Computed values

compound; space group; case; functional; remark; result; experiment
tetragonal MoCrAl(110) surface; I4mm; 8.7 Å thick film; DFT-PBEsol; doubtful; "mean distance to the nearest neighbour 2.444 Å; distance between the film's outermost nuclei 6.821 Å; shortest distance between two atoms 2.355 Å"; -
trigonal Al₄PAs₂Sb; P3m1; -; HSE06+D3(BJ); -; "computed widest gap near the Fermi level 1.229 eV; computed gap between filled and empty levels 1.229 eV"; -
hexagonal ZrSSe; P-6m2; V_S⁰ defect, supercell size: 24 atoms; DFT (LDA); -; density of states within about 0.4 eV of the Fermi level 0.310 states/eV per atom; -
hexagonal TaNbN₂; P-6m2; -; TPSS; -; density of states within about 0.4 eV of the Fermi level 0.183 states/eV per atom; -
orthorhombic Ag₄SSe; Amm2; Sb_S defect, substituted fraction x = 1/4; DFT-PBE; -; substitution energy 1.05 eV; -
rhombohedral Hf₂CN; R-3m; -; DFT-r2SCAN; -; density of states within about 0.2 eV of the Fermi level 0.217 states/eV per atom; -
WC-type WN; -; V_W⁰ defect, 36-atom cell, W-rich growth conditions; DFT-PBEsol; -; formation energy -2.67 eV; -
HfTiO4; P21/m; neutral O vacancy (next to 2 Hf and 1 Ti), 24-atom cell; DFT-r2SCAN; -; "mean outward shift of the defect site's first shell of neighbours -0.045 Å; largest shift of a host atom 0.110 Å"; -
4H-SiC(10-10) surface; -; H-capped slab of thickness 10.7 Å; DFT-HSE06; -; computed smallest direct gap 3.563 eV; bulk SiC (3C, F-43m): smallest direct gap 6.0 eV (298 K)
Ti4C2TeSe3; Amm2; -; rev-vdW-DF2; -; energy of mixing from Ti2CTe2 and Ti2CSe2 in the I4/mmm structure -2.801 meV/atom; -
monoclinic Pt₂SSe₃; Cm; -; r2SCAN+D3(BJ); -; volume 20.4 Å³/atom; -
In2WO6; P42/mnm; (001) surface, 19.3 Å film; WC; doubtful: it includes the strain energy of another functional's geometry; surface energy 1.25 J/m2; -